DFT results

Compound, Space group, Theory, Remark, Result
CaTa4N3, R-3m, DFT-r2SCAN, -, average volume per atom 13 Å^3/atom
Ca₄As₂O(001) with a rhombohedral MoS₂(0001) overlayer, -, r2SCAN+rVV10 with HSE06 band edges, -, valence band offset E_v(film) − E_v(substrate) -0.758 eV; conduction band offset E_c(film) − E_c(substrate) -1.21 eV
FeAl₃Si₂(001)/KCl(100) interface, -, r2SCAN+rVV10 with HSE06 band edges, this method failed a lab check: a barrier's change between two metals on one substrate, n-type barrier height 1.04 eV; p-type barrier height 5.55 eV
Pnma Ni2Si(100) on Fd-3m ZnAl2S4(100), -, r2SCAN+rVV10, this method failed a lab check: work of separation, work per unit area to separate the interface into two free surfaces 1.62 J/m²
In0.125Ga0.875As0.1875Sb0.8125/In0.5Al0.5As0.5Sb0.5 on GaSb(001), -, HSE06 + SOC, -, conduction band offset E_c(second layer) − E_c(first layer) 0.250 eV; valence band offset E_v(first layer) − E_v(second layer) 0.430 eV; calculated band gap E_g of the first layer 0.355 eV; calculated band gap E_g of the second layer 1.03 eV
MgGeP₂(101) with a MgO(100) overlayer, -, r2SCAN+rVV10, -, work per unit area to separate the interface into two free surfaces 0.699 J/m²; shortest interatomic distance across the interface 2.01 Å; potential step due to the interface dipole -1.36 eV
Cu1 Na1 O6 Ta2, P4₂/nmc, DFT-r2SCAN, -, formation enthalpy -2.6 eV per atom
P63/mmc Cr2AlC(0001) on P2/c Lu2WO6(001), -, r2SCAN+rVV10 with HSE06 band edges, this method failed a lab check: a barrier's change between two metals on one substrate, n-type barrier height 0.761 eV; p-type barrier height 3.98 eV
"SrS(100) with a Cr(110) overlayer, fit 2", -, r2SCAN+rVV10, this method failed a lab check: work of separation, work per unit area to separate the interface into two free surfaces 1.22 J/m²
Pd₃P₂S₈(0001) with a PbF₂(111) overlayer, -, r2SCAN+rVV10, -, work per unit area to separate the interface into two free surfaces 0.111 J/m²; shortest interatomic distance across the interface 3.20 Å; potential step due to the interface dipole 0.176 eV
"La₂O₂Te(103) with a ZnTe(110) overlayer, fit 2", -, r2SCAN+rVV10, -, work per unit area to separate the interface into two free surfaces 0.601 J/m²; shortest interatomic distance across the interface 2.00 Å; potential step due to the interface dipole 1.55 eV
"AlSb(111)A with a BaF₂(111) overlayer, fit 3", -, r2SCAN+rVV10 with HSE06 band edges, -, valence band offset E_v(film) − E_v(substrate) -5.84 eV; conduction band offset E_c(film) − E_c(substrate) 1.44 eV
Cu2 La2 O1 Zr2, I4/mmm, BEEF-vdW, -, calculated density 6.75 g/cm³; formation energy with respect to competing phases 58 meV/atom; DOS at the Fermi level 0.56 per eV per atom
single-layer ZrS₂ on an In(101) electrode, -, r2SCAN+rVV10, -, W_ad (unrelaxed) 0.575 J/m²; interlayer distance 2.88 Å; contact work function 3.90 eV; vacuum-level shift ΔE_vac upon sheet adsorption 1.33 eV
single-layer ZrSe₂ on a HfN(100) electrode, -, r2SCAN+rVV10 with HSE06 band edges, "this method failed a lab check: a barrier's change between two contacts, against spectra", n-type barrier height 0.189 eV; p-type barrier height 0.853 eV
4H SiC(11-20) with a MgSiN₂(010) overlayer, -, r2SCAN+rVV10, -, work per unit area to separate the interface into two free surfaces 4.23 J/m²; shortest interatomic distance across the interface 1.79 Å; potential step due to the interface dipole -1.91 eV
hexagonal MoTe₂(0001) with a ZrTe₃(10-1) overlayer, -, r2SCAN+rVV10, -, shortest interatomic distance across the interface 3.62 Å; potential step due to the interface dipole 0.160 eV
"Ag(110)/Li₃Sb(110) interface, fit 2", -, r2SCAN+rVV10 with HSE06 band edges, this method failed a lab check: a barrier's change between two metals on one substrate, n-type barrier height 0.474 eV; p-type barrier height 0.554 eV
"orthorhombic SrZrO₃(010) with a cubic CdS(100) overlayer, fit 2", -, r2SCAN+rVV10, -, work per unit area to separate the interface into two free surfaces 1.08 J/m²; shortest interatomic distance across the interface 2.17 Å; potential step due to the interface dipole 0.115 eV
4H SiC(11-20) with a rhombohedral Ga₂O₃(01-12) overlayer, -, r2SCAN+rVV10 with HSE06 band edges, -, valence band offset E_v(film) − E_v(substrate) -2.31 eV; conduction band offset E_c(film) − E_c(substrate) -0.820 eV
BaHI(001) with a KBr(100) overlayer, -, r2SCAN+rVV10, -, work per unit area to separate the interface into two free surfaces 0.255 J/m²; shortest interatomic distance across the interface 3.36 Å; potential step due to the interface dipole -1.27 eV
Be1 Ga4 Ge1 P8 Sn1 Zn1, P-42m, DFT-r2SCAN, -, calculated density 4.10 g/cm³; formation energy with respect to competing phases 9 meV/atom; E_coh per atom 3.59 eV per atom
Al(100)/Cu₃TaTe₄(100) interface, -, r2SCAN+rVV10 with HSE06 band edges, this method failed a lab check: a barrier's change between two metals on one substrate, n-type barrier height 0.643 eV; p-type barrier height 0.990 eV
Bi on InGaAs2(110), -, DFT-r2SCAN, -, interfacial energy γ 0.512 J/m²